Task: estimate the optB88-vdW//rev-vdW-DF2 result for the reaction Rh(acac)(cod)* → Rh(acac)* + cod* on Rh(111) precovered with 7.6 O per nm² (1.57 nm² cell, acac: acetylacetonate, cod: 1,5-cyclooctadiene) (remark: the same calculation in rev-vdW-DF2 missed its lab check on clean surfaces' barriers; the layer has a lower arrangement that the search missed; the layer rearranges into a higher form than its reference, and a lower one may exist; the search may have missed a lower arrangement of the layer; the clean surface's value is doubtful; only an estimate, as no saddle converged).
Answer: change in apparent activation energy relative to the clean surface, both measured from the gas phase 0.42 eV

Q: What does r²SCAN give for an O vacancy holding one H in amorphous In-Mg-Zn oxide (In:Mg:Zn = 3:1:2) (charge -1, with H bonded to Zn at 1.65 Å, Zn at 1.69 Å, and 2.67 Å from the nearest O) (remark: a learned potential made the glass; this method's wavenumbers just missed their lab check)?
A: The frequency of the highest harmonic H mode is 1605 cm⁻¹ and the Bader charge on H is -0.45 e.

Task: estimate the r2SCAN+rVV10 result for the added Ni atom (originally bonded to 3 Ni) carrying 1 HCOO on Ni(111) with an adatom (1.30 nm² cell).
Answer: Ni Bader charge 0.41 e, net Bader charge of all ligands -0.67 e, outward shift of the Ni atom 0.00 angstrom, minimum Ni-surface bond length 2.28 angstrom and remaining back-bond count of the Ni atom to the surface 3

Task: estimate the harmonic transition-state theory on rev-vdW-DF2 result for the dissociation of adsorbed CH3CH2CH2 into adsorbed CH3CHCH2 and H on the Si/Ti-terminated Ti5Si3(0001) surface (remark: this method missed its lab check on barriers; the program warned about an electronic state).
Answer: log₁₀ of the forward rate constant kf (s⁻¹) at 200 °C 5.4, log₁₀ of the forward rate constant kf (s⁻¹) at 300 °C 6.7, log₁₀ of the forward rate constant kf (s⁻¹) at 400 °C 7.6 and log10 of the reverse rate coefficient in s⁻¹ per surface site at 300 °C, for unit coverages of the reacting species -0.5

Task: estimate the PBEsol on r2SCAN+rVV10 geometries result for rutile TiO2 with 1 Ga for Ti and 1 P for Ti in 16 formula units (lowest arrangement found, stress-free, space group P1, the ideal rutile cell's axes a ≤ b) (remark: not checked against measurements; the rutile cell can't hold a distortion that may lower it).
Answer: mean Z*aa(Ga) 3.78 e, average Born effective charge of Ga along the b axis 3.83 e, average dynamical effective charge of gallium in the c direction 3.97 e, mean Z*aa(O) -2.76 e, average Born effective charge of O along the b axis -2.79 e and average dynamical effective charge of oxygen in the c direction -3.41 e

Task: estimate the PBEsol on HSE06 geometries result for a pair made of zirconium substituting for silicon and sodium at an interstitial site in alpha-quartz SiO2 (P3_221, No. 154) (charge 0, spin 1/2, about C1 symmetry, nucleus: O with 1 Si at 1.58 Å and 1 Zr at 1.98 Å, 1.98 Å from the atom with the most spin) (remark: this charge is never the stable one).
Answer: isotropic hyperfine parameter a for ¹⁷O 1.40 MHz, anisotropic ¹⁷O hyperfine coupling constant b (A∥ = a + 2b) -2.54 MHz, ¹⁷O CQ -2.46 MHz and spin-up minus spin-down electron count in the atom's Voronoi cell 0.036 electrons

Q: What does r²SCAN give for a near-interface V_Si at SiO2/4H-SiC(11-20) (0.7 Å into the 4H-SiC from interface 1, at a site bonded to 3 C + 1 O) (remark: one site in one model; a metastable level in HSE06; the defect moves or rebonds away from this site; includes a wider rearrangement of the stack; its rebonding leaves an atom further out short of a bond; the same calculation in HSE06 missed its lab check)?
A: The defect level (0/-1) above EV of 4H-SiC is 2.33 eV and the defect level (-1/-2) above EV of 4H-SiC is 2.53 eV.

Q: What does ωB97M-V/SMD//B3LYP-D4 with no outer waters give for [Ca(SO4)(OH)(H2O)5]⁻(aq) (distorted pentagonal bipyramidal, singlet, ligand bound by 1 sulfuryl O; ligand, in any protonation state: sulfate)?
A: The highest occupied molecular orbital (HOMO) energy is -9.685 eV, the LUMO energy level (E_LUMO, potentially a diffuse state) is 0.537 eV, the continuum solvation energy is -424.6 kJ/mol and the dipole moment about the center of mass is 20.74 D.

Q: What does PBEsol ΔSCF on r2SCAN geometries give for a pair made of beryllium substituting for aluminum and a vacancy on the arsenic sublattice in zincblende AlAs (charge 0, atom: Al with 3 As at 2.46 to 2.50 Å, 2.2 Å from the defect) (remark: such values missed their lab check, which had only other elements; one k-point can split like atoms by about 0.3 eV)?
A: The Al 2p core-level shift (CLS) referenced to the ideal bulk crystal is 0.15 eV.

Task: estimate the PBEsol result for wurtzite Zn0.67Mg0.33O with germanium substituted on 4.17% of cation sites and a compensating cation-vacancy concentration of 4.17% of cation sites (stress-free, one quasi-random Zn28Mg16Ge2O48 cell) (remark: not checked against measurements).
Answer: electromechanical coupling coefficient k_t² 15.0 %

Q: What does r2SCAN on HSE06 geometries give for a pair made of sulfur substituting for carbon and titanium substituting for silicon in 4H-SiC (4H polytype, charge 0, spin 1, on the quasi-cubic site of C and the quasi-cubic site of Si, about C3v symmetry, nucleus: C with 4 Si at 1.87 to 1.89 Å, 4.06 Å from the atom with the most spin, mean of 6 alike)?
A: The spin-up minus spin-down electron count in the atom's Voronoi cell is 0.010 electrons.

Task: estimate the HSE06 result for palladium substituting for titanium in rutile TiO2 (P4_2/mnm, No. 136) (net spin 1 μB at charge +1 and 0 μB at charge 0) (remark: the same atoms are lower as another defect; depends on the cell's size; from an extrapolated curve; such barriers missed their lab check, and real ones can be far lower).
Answer: electron capture barrier from Marcus theory (initial charge state +1) 1.01 eV

Q: What does LAK on r2SCAN geometries give for Ti-substituted 4H-SiC (P63mc, dopant concentration 7.6×10²⁰ cm⁻³, 1.56% of Si positions) (periodic array of neutral dopants, site beside 4 C (quasi-cubic), at the undoped r2SCAN lattice, site symmetry 3m, no spin-orbit coupling) (remark: the same calculation in HSE06 missed its lab check; another form is close in energy, and other methods may prefer it)?
A: The computed Δ(EC − EV) on doping for the host-like band edges is -0.032 eV.

Task: estimate the r2SCAN ΔSCF on r2SCAN+rVV10 geometries result for a C atom (bonded to 3 F and C; C-F 1.33 to 1.37 Å, C-C 1.53 Å) of intact adsorbed hexafluoroacetylacetone (enol) on hydroxylated (001) face of monoclinic-phase HfO2 bearing 7.6 bridging OH groups per square nanometer (coverage 0.95 per nm²) (remark: not checked against measurements; at best metastable, as a reacted form is lower).
Answer: C 1s core-level shift with respect to the C atom of gaseous hexafluoroacetylacetone that is bonded to 3 F and C and lies 1.34, 1.34, 1.34 and 1.52 Å from its heavy neighbours -1.87 eV, initial-state part of the C 1s shift (relative to C bonded to 3 F and C in gaseous Hhfac, 1.34, 1.34, 1.34 and 1.52 Å from its heavy neighbours) -0.70 eV and final-state (screening) part of the C 1s shift (relative to C bonded to 3 F and C in gaseous Hhfac, 1.34, 1.34, 1.34 and 1.52 Å from its heavy neighbours) -1.17 eV

Task: estimate the LAK on r2SCAN geometries result for an O atom (neighbours Ga at 1.81 Å (which has 4 O), Zn at 1.92 Å (4 O), Ga at 1.97 Å (3 O); 3.49 Å from the defect) at an O vacancy with one H 3.1 Å away (charge -1; as H on metal; the missing O was bonded to 3 Ga; the metals nearest to the vacant site are Ga at 1.6 Å, Ga at 2.3 Å, Ga at 2.6 Å, Ga at 3.0 Å and Zn at 3.2 Å) in amorphous In-Ga-Zn-O (In:Ga:Zn = 1:4:1) (remark: such values missed their lab check; a learned potential made the glass; it may ionize in a larger cell; metals trap two of the electrons, and in HSE06 such forms are almost never as stable as charge +1; includes a lasting rearrangement of the glass; the sign means little, as η is near 1).
Answer: ¹⁷O quadrupolar coupling constant C_Q -5.23 MHz and electric field gradient asymmetry parameter 0.97

Q: What does optB86b-vdW on r2SCAN geometries give for rhenium diffusion by exchange with a vacancy in Ti2N (P4_2/mnm, No. 136) (on Ti's site, paired with a vacancy of Ti) (remark: the same calculation in r2SCAN missed its lab check)?
A: The activation energy for diffusion with a frozen-in vacancy concentration is 3.15 eV.

Task: estimate the rev-vdW-DF2 result for RhCl(CO)* on Al/Rh-terminated RhAl(110) precovered with 4.0 Cl*/nm² (1.01 nm² cell) (remark: the layer rearranges into a higher form than its reference, and a lower one may exist).
Answer: minimum bond length from adsorbed-species rhodium to surface aluminum 2.39 angstrom, minimum Rh-Rh bond length between adsorbate and surface 2.73 angstrom, minimum bond length from adsorbed-species carbon to surface rhodium 2.10 angstrom, minimum bond length from adsorbed-species chlorine to surface rhodium 2.58 angstrom, r(Rh–C) within the adsorbate 1.95 angstrom and r(C–O) within the adsorbate 1.18 angstrom

Q: What does HSE06 give for a pair made of calcium substituting for gallium and cadmium substituting for gallium in wurtzite GaN (P6_3mc, No. 186) (charge +1, spin 3/2, about C1 symmetry, nucleus: Ga with 4 N at 1.92 to 1.96 Å, 1.96 Å from the atom with the most spin, the lower in isotropic coupling's size of 2 such) (remark: a state with opposed spins is lower; the ground state is unsure; the isotropic part lacks core polarization)?
A: The ⁶⁹Ga isotropic hyperfine coupling is -32.7 MHz and the dipolar hyperfine coupling T(⁶⁹Ga) (A∥ = A_iso + 2T) is 0.56 MHz.

Task: estimate the PBEsol on HSE06 geometries result for a pair made of nitrogen substituting for oxygen and niobium substituting for zirconium in monoclinic ZrO2 (charge +1, spin 1/2, on the O site with 3 Zr at a mean 2.09 Å, about C1 symmetry, nucleus: O with 1 Nb at 1.91 Å and 2 Zr at 2.18 to 2.26 Å, 2.66 Å from the atom with the most spin) (remark: this charge is never the stable one).
Answer: isotropic hyperfine parameter a for ¹⁷O -11.3 MHz, anisotropic ¹⁷O hyperfine coupling constant b (A∥ = a + 2b) -12.8 MHz and spin-up minus spin-down electron count in the atom's Voronoi cell 0.082 electrons

Q: What does r2SCAN+rVV10 give for wurtzite-structure AlN with 6.25% anion-site occupancy by oxygen and 2.08% charge-compensating metal-site vacancies ((0001) film at 0% biaxial strain, Al47N45O3 cell, lowest unconstrained path found for polarization reversal in 48 formula units) (remark: not checked against measurements)?
A: The transition-state energy for polarization switching, relative to the initial polar state is 84.1 meV per formula unit.

Q: What does CCSD(T)//ωB97X-D3(BJ) give for gas-phase ligand exchange between GeH4 and SiCl4 to form GeH3Cl and SiHCl3 (remark: not checked against measurements)?
A: The ΔH_rxn at 298 K is 21.9 kJ/mol.

Q: What does r²SCAN give for H diffusion along the coincidence interface of Mo(110) with Si-terminated 3C-SiC(111) (matched at 6:5 surface cells, rotated by 19.5°, SiC strained by 2.3% and 0.2%) (remark: this method missed its lab check; an idealized interface)?
A: The energy penalty for substitutional occupancy by H relative to its most stable state there is 0.89 eV and the energy penalty for interstitial occupancy by H relative to its most stable state there is 0.00 eV.

Task: estimate the r2SCAN+rVV10 on rescaled rev-vdW-DF2 geometries result for Nb in place of one Al atom 2.9 Å below the Al-terminated NiAl(100) surface (remark: the same calculation in rev-vdW-DF2 missed its lab check on pure metals; the clean slab may be magnetic).
Answer: formation energy of substitutional Nb on the Al site (referenced to the elemental solids) 1.61 eV

Task: estimate the ωB97M(2) with measured sublimation enthalpies and rev-vdW-DF2's formation energy of the solid result for the reaction Co(iPr-amd)2(g) + 2/3 Si3H8(g) → CoSi2(s) + 2 HiPr-amd(g) + 5/3 H2(g) (HiPr-amd: N,N'-diisopropylacetamidine, iPr-amd: N,N'-diisopropylacetamidinate) (remark: the same calculation in ωB97M-V missed its lab check).
Answer: change in enthalpy on reaction, ΔH, at 298 K -2.96 eV